{"compound": "In₅Ga₂N₇", "space_group": "P3₁, trigonal", "system": "temperature: 600, bands: hse06, doping: 19", "method": "r2SCAN's bands fitted to HSE06's (with spin-orbit coupling)", "HSE06+SOC band gap of the bands used (negative for band overlap) [eV]": 1.01}
{"compound": "CuSbTeSe", "space_group": "R3m", "system": "temperature: 300, bands: hse06, doping: 20", "method": "r2SCAN's bands fitted to HSE06's (with spin-orbit coupling)", "HSE06+SOC band gap of the bands used (negative for band overlap) [eV]": 0.48}
{"compound": "Ni₃Hf₇S₁₄", "space_group": "P3̄, trigonal", "system": "temperature: 300, bands: hse06, doping: 20", "method": "r2SCAN's bands fitted to HSE06's (with spin-orbit coupling)", "HSE06+SOC band gap of the bands used (negative for band overlap) [eV]": 0.31}
{"compound": "Cu₂ZnSnO₄", "space_group": "C2/m, monoclinic", "system": "temperature: 600, bands: hse06, doping: 21", "method": "r2SCAN's bands fitted to HSE06's (with spin-orbit coupling)", "HSE06+SOC band gap of the bands used (negative for band overlap) [eV]": 1.81}
{"compound": "Ag₂AuGe₂Si₃P₆", "space_group": "I4̄2m, tetragonal", "system": "temperature: 900, bands: hse06, doping: 19", "method": "r2SCAN's bands fitted to HSE06's (with spin-orbit coupling)", "HSE06+SOC band gap of the bands used (negative for band overlap) [eV]": 0.77}
{"compound": "In₄S₃", "space_group": "C2/m, monoclinic", "system": "temperature: 600, bands: hse06, doping: 19", "method": "r2SCAN's bands fitted to HSE06's (with spin-orbit coupling)", "HSE06+SOC band gap of the bands used (negative for band overlap) [eV]": 1.09}
{"compound": "Sr₃Bi₂O", "space_group": "Pbam, orthorhombic", "system": "temperature: 300, bands: hse06, doping: 20", "method": "r2SCAN's bands fitted to HSE06's (with spin-orbit coupling)", "HSE06+SOC band gap of the bands used (negative for band overlap) [eV]": 0.07}
{"compound": "ZnAl₂SnN₄", "space_group": "I4̄, tetragonal", "system": "temperature: 600, bands: hse06, doping: 21", "method": "r2SCAN's bands fitted to HSE06's (with spin-orbit coupling)", "HSE06+SOC band gap of the bands used (negative for band overlap) [eV]": 3.08}